Calculated properties

We ran HSE on Ti on Ga's site in zinc-blende GaAs (F-43m) (charge -1, spin 1, about Td symmetry, nucleus: Ti with 4 As at 2.54 Å, part of the defect and with the most spin) (remark: not checked against measurements) and found that its quadrupole coupling eQVzz/h of ⁴⁷Ti is 0.00 MHz. When Fe<sub>Ti</sub> in rutile O<sub>2</sub>Ti (charge -1, spin 5/2, about D2h symmetry, nucleus: Ti with 6 O at 1.90 to 2.05 Å, 3.51 Å from the atom with the most spin, mean of 4 alike) is calculated with DD-PBE0 on HSE06 geometries (remark: not checked against measurements), the quadrupole coupling eQVzz/h of ⁴⁷Ti is -14.2 MHz. We ran r2SCAN on HSE06 geometries on a Ti<sub>Zr</sub>-Sc<sub>Zr</sub> pair in monoclinic O<sub>2</sub>Zr (P2<sub>1</sub>/c, No. 14) (charge 0, spin 1/2, about C1 symmetry, nucleus: Ti with 7 O at 1.81 to 2.44 Å, part of the defect, 4.21 Å from the atom with the most spin) (remark: not checked against measurements; a lower, rearranged state exists) and found that its quadrupole coupling eQVzz/h of ⁴⁷Ti is 20.3 MHz. We ran r2SCAN on HSE06 geometries on a Ti<sub>Hf</sub>-P<sub>Si</sub> pair in HfO<sub>4</sub>Si (I4<sub>1</sub>/amd, No. 141) (charge -1, spin 1, about Cs symmetry, nucleus: Ti with 7 O at 2.13 to 2.46 Å, part of the defect and with the most spin) (remark: not checked against measurements; the sign means little, as η is near 1) and found that its quadrupole coupling eQVzz/h of ⁴⁷Ti is -48.3 MHz.